Relaxed structures from a DFT study of a neutral Sc atom on Al's site in clean AlN(11-20)

They can include metastable forms, forms that only their symmetry keeps from distorting, and reference structures, such as a clean host or a free molecule. Many lattices were held, and may come from another functional. Learned potentials proposed many of the starting structures, and made any amorphous part.

A slab (63 Al, 16 H, 64 N and 1 Sc atoms), relaxed in r2SCAN+rVV10 with the first 32 atoms held:
144
Lattice="10.7519 0 0 0 9.9456 0 0 0 25" pbc="T T F"
H 1.041 1.994 6
H 6.417 1.994 6
H 4.335 4.48 6
H 9.71 4.48 6
H 1.041 6.966 6
H 6.417 6.966 6
H 4.335 9.453 6
H 9.71 9.453 6
H 4.064 2.213 6.469
H 9.44 2.213 6.469
H 1.312 4.699 6.469
H 6.688 4.699 6.469
H 4.064 7.186 6.469
H 9.44 7.186 6.469
H 1.312 9.672 6.469
H 6.688 9.672 6.469
Al 3.584 0 7.3
Al 8.96 0 7.3
N 3.584 1.898 7.3
N 8.96 1.898 7.3
Al 1.792 2.486 7.3
Al 7.168 2.486 7.3
N 1.792 4.385 7.3
N 7.168 4.385 7.3
Al 3.584 4.973 7.3
Al 8.96 4.973 7.3
N 3.584 6.871 7.3
N 8.96 6.871 7.3
Al 1.792 7.459 7.3
Al 7.168 7.459 7.3
N 1.792 9.357 7.3
N 7.168 9.357 7.3
Al 0.872 0.026 8.841
Al 6.248 0.026 8.841
Al 4.504 2.513 8.84
Al 9.881 2.513 8.84
Al 0.872 4.999 8.841
Al 6.248 4.999 8.842
Al 4.504 7.485 8.841
Al 9.881 7.485 8.841
N 0.91 1.914 8.863
N 6.286 1.914 8.863
N 4.465 4.401 8.865
N 9.842 4.4 8.863
N 0.911 6.887 8.864
N 6.287 6.887 8.865
N 4.466 9.373 8.863
N 9.842 9.373 8.863
Al 3.577 0.02 10.404
Al 8.953 0.02 10.403
N 3.59 1.917 10.386
N 8.966 1.917 10.386
Al 1.8 2.508 10.403
Al 7.175 2.508 10.403
N 1.786 4.403 10.387
N 7.161 4.404 10.388
Al 3.577 4.994 10.406
Al 8.952 4.994 10.403
N 3.59 6.89 10.389
N 8.967 6.89 10.387
Al 1.8 7.48 10.404
Al 7.175 7.48 10.406
N 1.786 9.376 10.387
N 7.162 9.376 10.387
Al 0.893 0.02 11.942
Al 6.27 0.018 11.943
N 0.898 1.917 11.95
N 6.275 1.916 11.95
Al 4.485 2.507 11.94
Al 9.859 2.507 11.939
N 9.853 4.404 11.949
Al 0.894 4.993 11.943
Al 6.269 4.993 11.947
Al 4.485 7.478 11.945
Al 9.86 7.478 11.943
N 4.478 4.404 11.954
N 0.9 6.89 11.953
N 6.276 6.891 11.954
N 4.478 9.375 11.951
N 9.854 9.376 11.951
Al 3.584 0.018 13.502
Al 8.957 0.018 13.501
N 3.586 1.915 13.489
N 8.959 1.916 13.49
Al 1.796 2.506 13.499
Al 7.167 2.511 13.5
N 1.797 4.402 13.491
N 7.16 4.408 13.498
Al 3.588 4.989 13.512
Al 8.954 4.989 13.5
N 3.588 6.887 13.498
N 8.963 6.887 13.494
Al 1.798 7.478 13.503
Al 7.17 7.473 13.51
N 1.793 9.375 13.493
N 7.168 9.371 13.494
Al 0.894 0.015 15.034
Al 6.266 0.005 15.034
N 6.274 1.905 15.045
Al 4.485 2.507 15.028
Al 9.867 2.502 15.025
N 9.866 4.402 15.041
Al 0.904 4.994 15.032
Al 4.487 7.472 15.041
Al 9.865 7.478 15.031
N 0.909 1.916 15.051
N 4.468 4.404 15.071
Al 6.266 4.994 15.07
N 0.911 6.894 15.057
N 6.282 6.896 15.066
N 4.469 9.371 15.052
N 9.85 9.377 15.051
Al 8.948 0.002 16.641
N 3.58 1.889 16.587
N 8.964 1.895 16.593
Al 1.807 2.502 16.639
Al 7.187 2.501 16.605
N 1.791 4.396 16.609
N 7.198 4.375 16.565
Al 8.951 4.98 16.609
N 3.594 6.883 16.62
N 8.965 6.878 16.601
N 1.791 9.358 16.61
N 7.167 9.368 16.614
Al 3.573 9.94 16.643
Al 3.595 4.988 16.682
Al 7.174 7.447 16.668
Al 1.811 7.459 16.656
Al 4.601 2.589 17.947
Al 10.011 2.594 17.944
Al 0.736 0.117 17.958
Al 6.122 0.146 17.963
Al 0.722 5.075 17.963
Al 4.672 7.568 17.964
Al 10.019 7.574 17.954
N 0.896 1.886 18.13
N 6.28 1.938 18.146
N 9.82 4.364 18.144
N 0.891 6.841 18.142
N 4.497 9.349 18.136
N 9.856 9.341 18.137
N 4.439 4.348 18.188
N 6.292 6.84 18.173
Sc 6.356 4.867 18.417

A slab (63 Al, 16 H, 64 N and 1 Sc atoms), relaxed in r2SCAN+rVV10 with the first 32 atoms held:
144
Lattice="10.7519 0 0 0 9.9456 0 0 0 25" pbc="T T F"
H 1.041 1.994 6
H 6.417 1.994 6
H 4.335 4.48 6
H 9.71 4.48 6
H 1.041 6.966 6
H 6.417 6.966 6
H 4.335 9.453 6
H 9.71 9.453 6
H 4.064 2.213 6.469
H 9.44 2.213 6.469
H 1.312 4.699 6.469
H 6.688 4.699 6.469
H 4.064 7.186 6.469
H 9.44 7.186 6.469
H 1.312 9.672 6.469
H 6.688 9.672 6.469
Al 3.584 0 7.3
Al 8.96 0 7.3
N 3.584 1.898 7.3
N 8.96 1.898 7.3
Al 1.792 2.486 7.3
Al 7.168 2.486 7.3
N 1.792 4.385 7.3
N 7.168 4.385 7.3
Al 3.584 4.973 7.3
Al 8.96 4.973 7.3
N 3.584 6.871 7.3
N 8.96 6.871 7.3
Al 1.792 7.459 7.3
Al 7.168 7.459 7.3
N 1.792 9.357 7.3
N 7.168 9.357 7.3
Al 0.871 0.026 8.84
Al 6.248 0.025 8.842
Al 4.505 2.512 8.84
Al 9.88 2.512 8.842
Al 0.871 4.998 8.84
Al 6.248 4.999 8.842
Al 4.504 7.485 8.84
Al 9.88 7.485 8.842
N 0.91 1.913 8.862
N 6.287 1.914 8.861
N 4.466 4.4 8.863
N 9.841 4.4 8.865
N 0.91 6.886 8.863
N 6.287 6.887 8.865
N 4.466 9.373 8.863
N 9.841 9.373 8.865
Al 3.577 0.02 10.404
Al 8.952 0.02 10.407
N 3.589 1.916 10.384
N 8.966 1.917 10.389
Al 1.798 2.506 10.402
Al 7.177 2.508 10.399
N 1.786 4.403 10.386
N 7.163 4.404 10.388
Al 3.577 4.993 10.403
Al 8.953 4.993 10.407
N 3.59 6.89 10.386
N 8.966 6.89 10.39
Al 1.799 7.48 10.403
Al 7.175 7.479 10.406
N 1.785 9.376 10.386
N 7.161 9.375 10.389
Al 0.89 0.018 11.941
Al 6.27 0.021 11.947
N 0.894 1.915 11.947
N 6.279 1.918 11.94
Al 4.486 2.504 11.939
Al 9.856 2.504 11.948
N 4.479 4.401 11.948
Al 0.891 4.992 11.941
Al 6.27 4.991 11.947
N 0.897 6.888 11.949
Al 4.484 7.479 11.941
Al 9.857 7.478 11.947
N 9.851 4.402 11.956
N 6.276 6.888 11.955
N 4.478 9.376 11.951
N 9.85 9.376 11.956
Al 3.579 0.018 13.5
Al 8.956 0.017 13.512
N 3.576 1.914 13.482
N 8.964 1.917 13.51
Al 1.796 2.504 13.492
Al 7.164 2.502 13.499
N 1.791 4.401 13.49
N 7.165 4.403 13.505
Al 3.584 4.989 13.498
Al 8.958 4.985 13.512
N 3.584 6.884 13.488
N 8.961 6.882 13.501
Al 1.793 7.473 13.499
Al 7.172 7.478 13.506
N 1.789 9.369 13.489
N 7.168 9.37 13.5
Al 0.888 0.012 15.03
Al 6.252 0 15.039
N 0.93 1.911 15.046
N 6.231 1.879 14.989
Al 4.475 2.5 15.026
Al 9.891 2.498 15.047
N 4.478 4.401 15.047
Al 0.892 4.984 15.033
Al 6.271 5.008 15.047
Al 4.48 7.472 15.031
Al 9.862 7.47 15.041
N 9.846 4.403 15.069
N 0.903 6.882 15.05
N 6.283 6.915 15.066
N 4.458 9.365 15.055
N 9.845 9.362 15.057
Al 3.559 0 16.639
N 9.132 1.841 16.645
N 3.601 1.897 16.609
Al 1.828 2.478 16.639
N 1.796 4.372 16.595
N 7.169 4.495 16.64
Al 3.572 4.96 16.631
N 3.575 6.849 16.583
N 8.969 6.902 16.632
Al 1.806 7.46 16.634
N 1.783 9.355 16.591
Al 8.963 5.002 16.669
Al 7.175 7.484 16.674
N 7.157 9.419 16.66
Al 8.99 9.914 16.679
Sc 7.177 2.417 16.772
Al 0.775 0.106 17.982
Al 10.12 2.59 17.996
Al 0.766 5.073 17.964
Al 6.087 5.129 17.988
Al 4.584 7.542 17.964
Al 10.049 7.562 17.99
Al 6.039 0.039 18.068
Al 4.558 2.573 18.059
N 4.472 4.36 18.134
N 9.884 4.353 18.147
N 0.928 6.837 18.138
N 4.392 9.293 18.145
N 0.998 1.87 18.183
N 6.245 6.897 18.169
N 9.897 9.323 18.178
N 6.134 1.79 18.395

A slab (63 Al, 16 H, 64 N and 1 Sc atoms), relaxed in r2SCAN+rVV10 with the first 32 atoms held:
144
Lattice="10.7519 0 0 0 9.9456 0 0 0 25" pbc="T T F"
H 1.041 1.994 6
H 6.417 1.994 6
H 4.335 4.48 6
H 9.71 4.48 6
H 1.041 6.966 6
H 6.417 6.966 6
H 4.335 9.453 6
H 9.71 9.453 6
H 4.064 2.213 6.469
H 9.44 2.213 6.469
H 1.312 4.699 6.469
H 6.688 4.699 6.469
H 4.064 7.186 6.469
H 9.44 7.186 6.469
H 1.312 9.672 6.469
H 6.688 9.672 6.469
Al 3.584 0 7.3
Al 8.96 0 7.3
N 3.584 1.898 7.3
N 8.96 1.898 7.3
Al 1.792 2.486 7.3
Al 7.168 2.486 7.3
N 1.792 4.385 7.3
N 7.168 4.385 7.3
Al 3.584 4.973 7.3
Al 8.96 4.973 7.3
N 3.584 6.871 7.3
N 8.96 6.871 7.3
Al 1.792 7.459 7.3
Al 7.168 7.459 7.3
N 1.792 9.357 7.3
N 7.168 9.357 7.3
Al 0.872 0.026 8.842
Al 6.248 0.024 8.841
Al 4.505 2.511 8.841
Al 9.88 2.512 8.843
Al 0.873 4.998 8.84
Al 6.245 5.001 8.83
Al 4.503 7.486 8.842
Al 9.88 7.484 8.843
N 0.911 1.913 8.865
N 6.286 1.911 8.862
N 4.465 4.4 8.863
N 9.844 4.4 8.862
N 0.911 6.887 8.865
N 6.285 6.889 8.864
N 4.465 9.373 8.865
N 9.841 9.373 8.866
Al 3.577 0.02 10.407
Al 8.952 0.02 10.409
N 3.591 1.916 10.389
N 8.966 1.917 10.393
Al 1.8 2.505 10.406
Al 7.174 2.507 10.402
N 1.791 4.402 10.385
N 7.161 4.403 10.36
Al 3.579 4.992 10.404
Al 8.953 4.99 10.401
N 3.591 6.888 10.39
N 8.967 6.888 10.391
Al 1.801 7.48 10.406
Al 7.176 7.479 10.405
N 1.786 9.376 10.389
N 7.162 9.374 10.389
Al 0.892 0.016 11.947
Al 6.265 0.015 11.943
N 6.269 1.905 11.947
Al 4.482 2.505 11.947
Al 9.865 2.505 11.948
N 9.87 4.401 11.939
Al 0.894 4.994 11.934
Al 6.277 4.991 11.914
Al 4.483 7.473 11.949
Al 9.86 7.477 11.948
N 0.901 1.911 11.953
N 4.476 4.406 11.959
N 0.901 6.891 11.953
N 6.279 6.892 11.959
N 4.475 9.369 11.955
N 9.852 9.373 11.957
N 7.24 4.351 13.377
Al 3.575 0.014 13.504
Al 8.969 0.013 13.516
N 3.576 1.903 13.49
N 8.982 1.904 13.51
Al 1.786 2.503 13.509
Al 7.191 2.474 13.485
N 1.758 4.4 13.492
Al 3.544 4.987 13.501
Al 8.988 4.986 13.492
N 3.583 6.889 13.504
N 8.964 6.888 13.506
Al 1.787 7.473 13.512
Al 7.175 7.498 13.51
N 1.784 9.37 13.503
N 7.169 9.4 13.504
Al 0.887 0.015 15.048
Al 4.448 2.471 15.05
Al 4.481 7.498 15.045
Al 6.272 0.03 15.06
N 0.906 1.917 15.07
N 6.292 1.975 15.088
Al 9.858 2.5 15.064
N 4.323 4.349 15.065
N 9.827 4.404 15.088
Sc 6.288 4.898 15.091
Al 0.882 4.98 15.056
N 0.901 6.881 15.066
N 6.287 6.98 15.077
Al 9.857 7.465 15.058
N 4.466 9.402 15.065
N 9.844 9.367 15.075
N 3.58 1.889 16.634
N 1.773 4.381 16.635
N 3.582 6.866 16.607
N 8.964 6.869 16.644
N 1.787 9.352 16.611
N 7.17 9.381 16.64
Al 3.561 0 16.666
Al 8.959 -0.001 16.68
N 8.985 1.89 16.651
Al 1.804 2.486 16.669
Al 7.205 2.458 16.748
Al 3.544 4.97 16.67
Al 8.985 4.97 16.739
Al 1.804 7.46 16.653
Al 7.184 7.483 16.685
N 7.248 4.331 16.846
Al 0.75 0.091 17.986
Al 6.091 0.08 18.005
Al 4.632 2.587 17.989
Al 10.047 2.585 18.01
Al 0.772 5.082 18.015
Al 4.62 7.551 17.976
Al 10.031 7.562 17.994
Al 6.121 5.079 18.08
N 6.248 1.839 18.198
N 0.923 1.854 18.166
N 4.473 4.361 18.157
N 9.909 4.351 18.214
N 0.918 6.853 18.159
N 6.262 6.856 18.169
N 4.454 9.313 18.153
N 9.865 9.325 18.168

A slab (63 Al, 16 H, 64 N and 1 Sc atoms), relaxed in r2SCAN+rVV10 with the first 32 atoms held:
144
Lattice="10.7519 0 0 0 9.9456 0 0 0 25" pbc="T T F"
H 1.041 1.994 6
H 6.417 1.994 6
H 4.335 4.48 6
H 9.71 4.48 6
H 1.041 6.966 6
H 6.417 6.966 6
H 4.335 9.453 6
H 9.71 9.453 6
H 4.064 2.213 6.469
H 9.44 2.213 6.469
H 1.312 4.699 6.469
H 6.688 4.699 6.469
H 4.064 7.186 6.469
H 9.44 7.186 6.469
H 1.312 9.672 6.469
H 6.688 9.672 6.469
Al 3.584 0 7.3
Al 8.96 0 7.3
N 3.584 1.898 7.3
N 8.96 1.898 7.3
Al 1.792 2.486 7.3
Al 7.168 2.486 7.3
N 1.792 4.385 7.3
N 7.168 4.385 7.3
Al 3.584 4.973 7.3
Al 8.96 4.973 7.3
N 3.584 6.871 7.3
N 8.96 6.871 7.3
Al 1.792 7.459 7.3
Al 7.168 7.459 7.3
N 1.792 9.357 7.3
N 7.168 9.357 7.3
Al 0.871 0.024 8.843
Al 6.248 0.025 8.839
N 6.285 1.912 8.843
Al 4.504 2.51 8.838
Al 9.878 2.512 8.842
Al 0.871 4.999 8.843
Al 6.247 4.999 8.842
Al 4.504 7.484 8.844
Al 9.88 7.484 8.844
N 0.905 1.913 8.862
N 4.465 4.4 8.866
N 9.84 4.399 8.867
N 0.91 6.886 8.866
N 6.287 6.885 8.865
N 4.465 9.373 8.867
N 9.84 9.373 8.866
Al 3.572 0.02 10.406
Al 8.955 0.019 10.41
N 3.573 1.916 10.373
N 8.968 1.92 10.399
Al 1.798 2.509 10.396
Al 7.167 2.505 10.377
N 1.784 4.405 10.391
N 7.159 4.406 10.395
Al 3.576 4.993 10.408
Al 8.954 4.988 10.412
N 3.59 6.887 10.391
N 8.969 6.884 10.394
Al 1.799 7.477 10.409
Al 7.179 7.478 10.403
N 1.784 9.372 10.39
N 7.168 9.366 10.381
N 6.201 1.866 11.835
Al 4.454 2.503 11.928
Al 9.901 2.503 11.945
Al 6.264 5.018 11.948
Al 9.868 7.475 11.947
N 9.863 9.365 11.949
Al 6.25 9.935 11.924
Al 0.901 0.018 11.951
N 0.933 1.916 11.951
N 4.475 4.405 11.96
N 9.856 4.405 11.965
Al 0.899 4.99 11.955
N 0.906 6.886 11.963
N 6.273 6.918 11.958
Al 4.472 7.476 11.954
N 4.457 9.365 11.962
Al 3.581 0.015 13.522
N 3.598 1.917 13.518
N 9.126 1.86 13.515
Sc 7.169 2.433 13.537
Al 1.801 2.498 13.523
N 1.791 4.396 13.512
N 7.165 4.507 13.515
Al 3.584 4.983 13.521
Al 8.971 5.015 13.521
N 3.585 6.88 13.511
N 8.973 6.914 13.512
Al 1.794 7.475 13.52
Al 7.17 7.486 13.523
N 1.787 9.374 13.513
N 7.166 9.423 13.519
Al 9.003 9.931 13.523
Al 0.901 0.013 15.067
N 0.942 1.914 15.097
Al 4.453 2.498 15.1
Al 9.906 2.498 15.075
N 4.469 4.403 15.082
N 9.851 4.403 15.075
Al 0.899 4.985 15.06
Al 6.261 5.016 15.072
N 0.914 6.884 15.077
N 6.278 6.918 15.087
Al 4.471 7.47 15.061
Al 9.871 7.471 15.067
N 4.448 9.362 15.08
N 9.858 9.363 15.094
Al 6.245 9.926 15.103
N 6.201 1.859 15.236
N 8.961 1.9 16.634
N 1.791 4.384 16.637
N 7.165 4.383 16.636
N 3.585 6.866 16.637
N 8.963 6.865 16.632
N 1.79 9.352 16.641
Al 3.568 0 16.685
Al 8.949 0 16.68
N 3.572 1.895 16.673
Al 1.806 2.489 16.701
Al 7.173 2.484 16.739
Al 3.571 4.971 16.683
Al 8.947 4.97 16.672
Al 1.806 7.458 16.678
Al 7.185 7.461 16.689
N 7.171 9.35 16.66
Al 0.735 0.098 18
Al 6.118 0.107 18.02
Al 4.645 2.58 18.023
Al 10.01 2.586 18.004
Al 0.733 5.074 17.993
Al 6.113 5.071 18.002
Al 4.644 7.56 17.993
Al 10.015 7.559 17.994
N 0.889 1.866 18.18
N 6.285 1.872 18.246
N 4.481 4.35 18.168
N 9.851 4.354 18.164
N 0.896 6.84 18.166
N 6.275 6.837 18.172
N 4.484 9.327 18.166
N 9.852 9.326 18.171

A slab (63 Al, 16 H, 64 N and 1 Sc atoms), relaxed in r2SCAN+rVV10 with the first 32 atoms held:
144
Lattice="10.7519 0 0 0 9.9456 0 0 0 25" pbc="T T F"
H 1.041 1.994 6
H 6.417 1.994 6
H 4.335 4.48 6
H 9.71 4.48 6
H 1.041 6.966 6
H 6.417 6.966 6
H 4.335 9.453 6
H 9.71 9.453 6
H 4.064 2.213 6.469
H 9.44 2.213 6.469
H 1.312 4.699 6.469
H 6.688 4.699 6.469
H 4.064 7.186 6.469
H 9.44 7.186 6.469
H 1.312 9.672 6.469
H 6.688 9.672 6.469
Al 3.584 0 7.3
Al 8.96 0 7.3
N 3.584 1.898 7.3
N 8.96 1.898 7.3
Al 1.792 2.486 7.3
Al 7.168 2.486 7.3
N 1.792 4.385 7.3
N 7.168 4.385 7.3
Al 3.584 4.973 7.3
Al 8.96 4.973 7.3
N 3.584 6.871 7.3
N 8.96 6.871 7.3
Al 1.792 7.459 7.3
Al 7.168 7.459 7.3
N 1.792 9.357 7.3
N 7.168 9.357 7.3
Al 0.872 0.024 8.844
Al 6.242 0.023 8.839
Al 4.5 2.512 8.846
Al 9.885 2.513 8.842
Al 0.872 5.003 8.835
Al 6.251 5.001 8.819
Al 4.5 7.482 8.849
Al 9.88 7.486 8.844
N 0.912 1.91 8.865
N 6.277 1.903 8.857
N 4.46 4.406 8.876
N 9.861 4.401 8.851
N 0.912 6.891 8.867
N 6.287 6.893 8.873
N 4.46 9.369 8.869
N 9.841 9.372 8.867
N 7.235 4.354 10.267
Al 3.567 0.02 10.407
Al 8.964 0.02 10.414
N 3.578 1.909 10.385
N 8.985 1.91 10.398
Al 1.789 2.508 10.411
Al 7.193 2.479 10.383
N 1.751 4.404 10.388
Al 3.533 4.993 10.407
Al 8.981 4.992 10.388
N 3.585 6.894 10.402
N 8.967 6.894 10.397
Al 1.791 7.481 10.416
Al 7.178 7.509 10.41
N 1.777 9.376 10.399
N 7.163 9.407 10.394
Al 0.891 0.021 11.961
Al 6.268 0.032 11.963
N 0.901 1.921 11.97
N 6.275 1.969 11.974
Al 4.438 2.477 11.962
Al 9.858 2.508 11.963
N 4.313 4.353 11.972
N 9.838 4.409 11.974
Sc 6.269 4.926 11.97
Al 0.884 4.99 11.964
N 0.897 6.888 11.969
N 6.275 6.999 11.973
Al 4.469 7.509 11.961
Al 9.856 7.476 11.963
N 4.464 9.407 11.969
N 9.851 9.373 11.97
Al 3.573 0.018 13.535
Al 8.968 0.018 13.53
N 3.574 1.908 13.535
N 8.98 1.908 13.523
Al 1.784 2.506 13.533
N 1.756 4.404 13.535
Al 3.54 4.99 13.542
N 3.581 6.892 13.516
N 8.962 6.893 13.524
Al 1.786 7.478 13.526
Al 7.173 7.506 13.541
N 1.782 9.374 13.517
N 7.168 9.405 13.528
Al 7.188 2.477 13.569
Al 8.987 4.991 13.565
N 7.242 4.352 13.67
Al 0.889 0.017 15.065
Al 6.262 0.017 15.078
N 0.905 1.915 15.088
N 6.274 1.909 15.107
Al 4.483 2.505 15.068
Al 9.865 2.506 15.074
N 4.47 4.409 15.084
N 9.864 4.406 15.115
Al 0.891 4.995 15.085
Al 6.276 4.99 15.121
N 0.906 6.895 15.085
N 6.284 6.895 15.09
Al 4.484 7.473 15.063
Al 9.86 7.478 15.072
N 4.467 9.372 15.082
N 9.845 9.376 15.087
N 3.586 1.905 16.639
N 8.96 1.905 16.644
N 1.797 4.389 16.646
N 3.586 6.874 16.635
N 8.96 6.874 16.644
N 1.791 9.362 16.633
N 7.165 9.36 16.645
Al 3.569 0.009 16.676
Al 8.945 0.008 16.683
Al 1.806 2.492 16.681
Al 7.179 2.494 16.701
N 7.166 4.39 16.692
Al 3.573 4.979 16.687
Al 8.948 4.977 16.702
Al 1.807 7.468 16.678
Al 7.18 7.466 16.691
Al 0.738 0.107 17.995
Al 6.107 0.105 18.004
Al 4.637 2.592 18.004
Al 10.021 2.594 18.003
Al 0.743 5.08 18.007
Al 6.107 5.085 18.037
Al 4.633 7.57 17.996
Al 10.02 7.568 17.999
N 0.902 1.872 18.17
N 6.269 1.87 18.185
N 4.473 4.36 18.181
N 9.863 4.36 18.187
N 0.902 6.849 18.168
N 6.267 6.855 18.181
N 4.47 9.336 18.167
N 9.856 9.334 18.169
